OH-covered β-Ga$_2$O$_3$(010) (terminal hydroxyl density 5.8 nm⁻², bridging hydroxyl density 5.8 nm⁻²), C atom (in C6H18HfN3; bonded to 3 H and N; one of 6 alike) of the adsorbed product of the step O-H* + Hf(NMe2)4 → O-Hf(NMe2)3* + HNMe2, coverage = 0.73/nm2 | HSE06 ΔSCF on r2SCAN+rVV10 geometries (remark: not checked against measurements; the product may have lower forms) | core-level C 1s binding-energy shift (relative to C bonded to 3 H and N in gaseous Hf(NMe2)4) -0.92 eV
bare Al(111) slab, C atom (in CH3; bonded to 3 H, and to Al of the surface) of the adsorbed product of the step SiMe3* → SiMe2* + Me* (earlier: SiMe3(NMe2) dissociates at its bond to NMe2), coverage = 0.91/nm2 | PBEsol ΔSCF on r2SCAN+rVV10 geometries (remark: not checked against measurements; the product may have lower forms) | core-level C 1s binding-energy shift (relative to C bonded to 3 H and Si in gaseous SiMe3(NMe2), after adding the adsorbate-free surface's work function) -2.08 eV
α-cristobalite SiO$_2$(101) with 4.9 Q³ silanols/nm², C atom (in a molecule with no bond to the surface; bonded to 3 H and C; one of 2 alike) of intact adsorbed SiMe3(NEt2), coverage = 0.61/nm2 | PBEsol ΔSCF on r2SCAN+rVV10 geometries (remark: not checked against measurements) | core-level C 1s binding-energy shift (relative to C bonded to 3 H and C in gaseous SiMe3(NEt2)) -0.05 eV
bare Ir(111) slab, C atom (in C9H17N2Zr; bonded to 3 H and N; one of 4 alike) of reacted ZrCp(NMe2)3 (split into C9H17N2Zr (on Ir) and C2H6N (on Ir)), coverage = 0.98/nm2 | PBEsol ΔSCF on r2SCAN+rVV10 geometries (remark: not checked against measurements; other products may be lower) | core-level C 1s binding-energy shift (relative to C bonded to 3 H and N in gaseous ZrCp(NMe2)3, after adding the adsorbate-free surface's work function) -0.10 eV
bare Ru(0001), C atom (bonded to 3 H and Si; one of 3 alike) of intact adsorbed trimethyl(pyrrolidino)silane, coverage 0.99 per nm² | PBEsol ΔSCF on r2SCAN+rVV10 geometries (remark: not checked against measurements; the hole is probably overscreened in this small cell; a charge-transfer final state, so the main line may lie higher) | core-level C 1s binding-energy shift (relative to C bonded to 3 H and Si in gaseous SiMe3(NC4H8), after adding the adsorbate-free surface's work function) 0.53 eV
bare α-Al2O3(0001), C atom (bonded to 3 H and C; one of 4 alike) of intact adsorbed Hf(NEtMe)4, coverage 0.73 per nm² | r2SCAN ΔSCF on r2SCAN+rVV10 geometries (remark: not checked against measurements) | core-level C 1s binding-energy shift (relative to C bonded to 3 H and C in gaseous Hf(NEtMe)4) -0.52 eV | initial-state part of the C 1s shift (relative to C bonded to 3 H and C in gaseous Hf(NEtMe)4) 0.32 eV | final-state (screening) part of the C 1s shift (relative to C bonded to 3 H and C in gaseous Hf(NEtMe)4) -0.84 eV
(110) surface of molybdenum with a 2×1 superstructure of oxygen in threefold hollows at half-monolayer coverage, C atom (in C2F3O2; bonded to 3 F and C) of reacted CF3COOH (split into C2F3O2 (on Mo) and H (on Mo)), coverage = 0.89/nm2 | PBEsol ΔSCF on r2SCAN+rVV10 geometries (remark: not checked against measurements; other products may be lower) | core-level C 1s binding-energy shift (relative to C bonded to 3 F and C in gaseous CF3COOH, after adding the adsorbate-free surface's work function) -2.07 eV
bare Si(100), with buckled dimers (p(2×2)), C atom (in CH3; bonded to 3 H, and to Si of the surface) of reacted GaMe3 (split into C2H6Ga (on Si) and CH3 (on Si)), coverage 0.85 per nm² | HSE06 ΔSCF on r2SCAN+rVV10 geometries (remark: not checked against measurements; other products may be lower) | core-level C 1s binding-energy shift (relative to C bonded to 3 H and Ga in gaseous GaMe3) -0.74 eV